Simulation summary

| crystal | symmetry | theory | result |
|---|---|---|---|
| Y2ScPt3Si4 | P-4m2 | r²SCAN | V_zz at the Y nucleus 3.68 ×10²¹ V/m²; asymmetry parameter of the electric field gradient at Y 0.61; V_zz at the Sc nucleus 0.18 ×10²¹ V/m²; asymmetry parameter of the electric field gradient at Sc 0.00; magnitude of e²qQ/h at the Sc site 0.974 MHz; max. NQR freq. (Sc) 0.209 MHz |
| Pt3SnBi2 | Cmcm | r²SCAN | volume per atom 22.1 A^3/atom |
| tetragonal La2MgCo5B2 | P4/mbm | r²SCAN | plasma frequency 2.44 eV; rms Fermi velocity ⟨v_F²⟩^(1/2) 3.40 ×10⁵ m/s; λ × ρ_0 30.9 ×10⁻¹⁶ Ω m²; lowest free-carrier plasma energy 1.96 eV; maximum plasma frequency 3.20 eV; ρλ along the most favorable axis 18.9 ×10⁻¹⁶ Ω m² |
| monoclinic BaYBO4 | P21/m | r²SCAN | hole effective mass along [010] 1.0 m_0; m_h at 11° to [100] 7.7 m_0; hole effective mass at 11° from the c* axis 19 m_0 |
| rhombohedral MgZrAs2 | R-3m | r²SCAN | lightness in the CIE L*a*b* color space 66; redness (a*) 12; b* 7; C* 14 |
| orthorhombic Ba2PtCuAl4 | Amm2 | r²SCAN | 5p-projected electron count per Ba site in the occupied bands 6.0; E_F-referenced center of mass of the occupied Ba 5p partial DOS -13.85 eV; 5d-projected electron count per Pt site in the occupied bands 9.1; E_F-referenced center of mass of the occupied Pt 5d partial DOS -3.96 eV; 3d-projected electron count per Cu site in the occupied bands 9.7; E_F-referenced center of mass of the occupied Cu 3d partial DOS -3.60 eV |
| triclinic Pd4Cu5Al | P-1 | r²SCAN | average Bader volume of Pd 16.7 Å^3; average Bader volume of Cu 11.5 Å^3; average Bader volume of Al 6.2 Å^3 |
| K4BiPu3S8 | R-3m | r2SCAN+rVV10 shifted to the HSE06 gap | ordinary index n_o at 589 nm (E ⊥ c) 2.49; n (E ∥ c, λ = 589 nm) 2.17 |
| orthorhombic MgNiGe3 | Cmmm | r²SCAN | 3d-projected electron count per Ni site in the occupied bands 8.9; E_F-referenced center of mass of the occupied Ni 3d partial DOS -2.69 eV; 4s-projected electron count per Ge site in the occupied bands 1.5; E_F-referenced center of mass of the occupied Ge 4s partial DOS -9.13 eV; 4p-projected electron count per Ge site in the occupied bands 3.0; E_F-referenced center of mass of the occupied Ge 4p partial DOS -3.98 eV |
| orthorhombic RhIr5Ga6 | Cmmm | r²SCAN | plasma frequency 4.74 eV; rms Fermi velocity ⟨v_F²⟩^(1/2) 6.31 ×10⁵ m/s; λ × ρ_0 17.6 ×10⁻¹⁶ Ω m²; lowest free-carrier plasma energy 4.55 eV; maximum plasma frequency 4.85 eV; ρλ along the most favorable axis 16.4 ×10⁻¹⁶ Ω m² |
| orthorhombic In2AlN3 | Cmc21 | r²SCAN | elastic stiffness C44 72.0 GPa; elastic stiffness C55 69.9 GPa; elastic stiffness C66 77.0 GPa |
| orthorhombic CeRuAl | Pnma | r²SCAN | average Bader volume of Ce 20.0 Å^3; average Bader volume of Ru 27.3 Å^3; average Bader volume of Al 10.9 Å^3 |
| MgAgAl | Imma | r²SCAN | E_f -0.14 eV atom⁻¹ |
| rhombohedral CsNaV2Br8 | R-3 | HSE06 | largest sphere-integrated V moment magnitude 1.75 μ_B |
| trigonal Zr3CN2 | P-3m1 | r²SCAN | interband contribution to ε_2 at 3 eV 2.7; interband contribution to ε_2 at 5 eV 8.1 |
| trigonal La2SiAt2 | P-3m1 | r2SCAN shifted to the HSE06 gap + spin-orbit coupling | ordinary index n_o at 589 nm (E ⊥ c) 2.04; n (E ∥ c, λ = 589 nm) 2.94 |